DFT results

| crystal | symmetry | system | theory | remark | isotropic ¹⁷O HFCC [MHz] | anisotropic part b of the ¹⁷O hyperfine interaction (A∥ = a_iso + 2b) [MHz] | eQV_zz/h at the ¹⁷O nucleus [MHz] | spin density integrated over the atom's Voronoi cell [electrons] |
|---|---|---|---|---|---|---|---|---|
| β-gallium sesquioxide | C2/m | In-Zn pair (In_Ga–Zn_Ga), charge 0, spin 1/2, on the Ga site with 4 O at a mean 1.84 Å and the Ga site with 6 O at a mean 2.00 Å, about Cs symmetry, nucleus: O with 1 Zn at 2.02 Å and 2 Ga at 2.05 Å, with the most spin | PBEsol on HSE06 geometries | - | -22.8 | -79.5 | -6.44 | 0.550 |
| m-zirconium(IV) oxide | - | Sc-H pair (Sc_Zr–H_i), charge +1, spin 1/2, about C1 symmetry, nucleus: O with 3 Zr at 2.02 to 2.24 Å, 2.77 Å from the atom with the most spin | PBEsol on HSE06 geometries | a lower, rearranged state exists | -5.75 | -11.2 | -0.99 | 0.072 |